We ran DFT (LDA) on a (001) CaTiO3/CaZrO3 perovskite SL (1/1 stacking of cation planes, stress-free, space group P21, pseudocubic axes a ≤ b, single domain, 0 K, fixed strain) (remark: the same calculation in r2SCAN+rVV10 missed its lab check; the cell is polar, so this may be a frozen ferroelectric's response; r2SCAN+rVV10 overestimates undoped CaTiO3's permittivity) and found that its mean out-of-plane relative permittivity over a field sweep of ±1 MV cm⁻¹ is 45.6, its polarization change ΔP⊥ under 1 MV/cm applied normal to the layers is 3.95 μC/cm² and its stored energy density at an out-of-plane field of 1 MV/cm is 1.98 J/cm³. We ran DFT-PBEsol on the layered Ruddlesden-Popper perovskite Sr5Ti4O13 ((001) film clamped to the lattice of LaNiO3, space group Ccce, the ideal Ruddlesden-Popper cell's axes a ≤ b, single domain at 0 K and fixed strain) (remark: the same calculation in r2SCAN+rVV10 missed its lab check) and found that its relative permittivity normal to the film between −1 and +1 MV/cm is 83.8, its induced OOP polarization at a bias field of 1 MV/cm is 7.33 μC/cm² and its ESD (1 MV/cm, field normal to film) is 3.56 J/cm³. We ran DFT (LDA) on anatase TiO2 co-doped with 1 La and 1 P on Ti sites per 16 formula units (space group P1, lowest-energy configuration sampled, fully relaxed at zero pressure, a ≤ b in the parent anatase frame, single domain, strain held fixed, 0 K) (remark: the same calculation in r2SCAN+rVV10 missed its lab check; the cell is polar, so this may be a frozen ferroelectric's response) and found that its dielectric constant along b between fields of ±1 MV/cm is 46.0, its polarisation response to a 1 MV/cm field along b, in the less polarisable sense is 3.92 μC/cm², its energy stored per unit volume in a 1 MV/cm field along the stiffer of the ±b directions is 1.95 J/cm³, its b-axis polarisation at 1 MV/cm relative to zero field (softer sense) is 4.05 μC/cm² and its ESD at 1 MV/cm along b (softer bias polarity) is 2.02 J/cm³. We ran DFT (LDA) on Ruddlesden-Popper Ca4Zr3O10 ((001) film at -2% biaxial strain, space group P21/c, the ideal Ruddlesden-Popper cell's axes a ≤ b, single domain at 0 K and fixed strain) (remark: not checked against measurements; the Ruddlesden-Popper cell can't hold tilts that may lower it) and found that its relative permittivity normal to the film between −1 and +1 MV/cm is 41.7, its induced OOP polarization at a bias field of 1 MV/cm is 3.61 μC/cm² and its ESD (1 MV/cm, field normal to film) is 1.78 J/cm³. We ran DFT-PBEsol on B1 BaO with 1 substitutional Ca on the Ba sublattice per 16-formula-unit supercell (fully relaxed, space group R3m, pseudocubic a ≤ b ≤ c, single-domain response at constant strain, 0 K) (remark: not checked against measurements; seems to include a switch that may be irreversible; the cell is polar, so this may be a frozen ferroelectric's response) and found that its c-axis relative permittivity between −1 and +1 MV/cm is 114, its induced polarization at 1 MV/cm in the stiffer direction along the c axis is 4.64 μC/cm², its Wst at 1 MV/cm (along c, stiffer sense) is 2.20 J/cm³, its polarization change ΔP from 0 to 1 MV/cm along the softer of the ±c directions is 15.34 μC/cm² and its ESD at 1 MV/cm (along c, softer polarity) is 2.17 J/cm³. When a (100) TiO2/ZrO2 SL (anatase) (2 and 2 cation planes in turn, stress-free, space group P2/c, the ideal anatase cell's axes, single domain at 0 K and fixed strain) is calculated with r2SCAN+rVV10 with PBEsol's Born charges and ε∞ (remark: this method missed its lab check), the mean out-of-plane relative permittivity over a field sweep of ±1 MV cm⁻¹ is 27.3, the polarization change ΔP⊥ under 1 MV/cm applied normal to the layers is 2.33 μC/cm² and the stored energy density at an out-of-plane field of 1 MV/cm is 1.16 J/cm³. We ran DFT (LDA) on (Mg, La) co-substituted perovskite SrZrO3 (1 Mg on Zr sites and 2 La on Sr sites per 8 formula units) (minimum-energy configuration among those sampled, fully optimized, P1 symmetry, a ≤ b ≤ c in pseudocubic notation, monodomain, clamped-cell response at 0 K) (remark: not checked against measurements; the cell is polar, so this may be a frozen ferroelectric's response) and found that its a-axis relative permittivity between −1 and +1 MV/cm is 31.8, its ΔPa at E = 1 MV/cm (stiffer polarity) is 2.72 μC/cm², its energy storage density at 1 MV/cm along the a axis, in the stiffer sense is 1.36 J/cm³, its electric-field-induced polarisation at 1 MV/cm along the softer of the ±a directions is 2.73 μC/cm² and its a-axis stored energy density U at 1 MV/cm for the softer polarity is 1.37 J/cm³. When a (001) TiO2/SnO2 SL (anatase) (5/1 superlattice, fully relaxed, space group I-4m2, ideal anatase axes with a ≤ b, single domain, 0 K, clamped strain) is calculated with DFT (LDA) (remark: the same calculation in r2SCAN+rVV10 missed its lab check), the mean out-of-plane relative permittivity over a field sweep of ±1 MV cm⁻¹ is 20.1, the polarization change ΔP⊥ under 1 MV/cm applied normal to the layers is 1.69 μC/cm² and the stored energy density at an out-of-plane field of 1 MV/cm is 0.85 J/cm³. We ran DFT (LDA) on Zn-doped SrHfO3 perovskite (1 Zn replacing Sr per 8 f.u.) (stress-free, space group Pm, pseudocubic axes a ≤ b ≤ c, single domain at 0 K and fixed strain) (remark: not checked against measurements) and found that its dielectric constant along b between fields of ±1 MV/cm is 25.3, its induced polarization ΔP along b at E = 1 MV/cm is 2.15 μC/cm² and its energy stored per unit volume in a 1 MV/cm field parallel to b is 1.07 J/cm³. When B1 SrO with 4 substitutional Ba on the Sr sublattice per 16-formula-unit supercell (one stress-free quasi-random supercell, space group: P1, pseudocubic axes: a ≤ b ≤ c, single domain, temperature: 0 K, strain: fixed) is calculated with DFT-PBEsol (remark: not checked against measurements), the a-axis relative permittivity between −1 and +1 MV/cm is 32.4, the induced polarization along the a axis at E = 1 MV/cm is 2.78 μC/cm² and the ESD at 1 MV/cm along a is 1.38 J/cm³. When a rocksalt MgO/CaO (111) superlattice (cation planes per layer: 3/1, cell: stress-free, space group: R-3m, axes: pseudocubic a ≤ b ≤ c, T: 0 K, single domain, constant strain) is calculated with DFT-PBEsol (remark: not checked against measurements; r2SCAN+rVV10 misses the rise in permittivity seen in real (Be,Mg)O films), the mean out-of-plane relative permittivity over a field sweep of ±1 MV cm⁻¹ is 12.1, the polarization change ΔP⊥ under 1 MV/cm applied normal to the layers is 0.98 μC/cm² and the stored energy density at an out-of-plane field of 1 MV/cm is 0.49 J/cm³. When perovskite SrTiO3 with 1 Ca for Sr and 1 Hf for Ti in 8 formula units (one quasi-random cell, stress-free, space group P1, pseudocubic axes a ≤ b ≤ c, single domain at 0 K and fixed strain) is calculated with r2SCAN+rVV10 with PBEsol's Born charges and ε∞ (remark: this method missed its lab check; the perovskite cell's tilts and polarity may come from its cation order; seems to include a switch that may be irreversible; the cell is polar, so this may be a frozen ferroelectric's response; omits the quantum motion that keeps real SrTiO3 non-polar), the dielectric constant along b between fields of ±1 MV/cm is 192, the polarisation response to a 1 MV/cm field along b, in the less polarisable sense is 8.34 μC/cm², the energy stored per unit volume in a 1 MV/cm field along the stiffer of the ±b directions is 3.57 J/cm³, the b-axis polarisation at 1 MV/cm relative to zero field (softer sense) is 25.55 μC/cm² and the ESD at 1 MV/cm along b (softer bias polarity) is 6.18 J/cm³.